First-principles data

## Co6NiTi (#123), ordered P4/mmm structure with 33% unlike-atom pairs
EAM (force field) results
relative energy E_rel (reference: Fm-3m ordering): -9.690 meV atom⁻¹

## Co2V3 (#123), in the unit cell of V3Ru2
r2SCAN results
magnetic moment per atom: 0.71 Bohr magnetons per atom

## BaCrF6 (R-3m), spins alternating (10-10) planes
LDA results
magnetic moment per atom: 0.00 Bohr magnetons per atom

## Al5Cu6Ta (#65)
r2SCAN results
N(E) within ~0.4 eV of EF: 0.365 states/eV per atom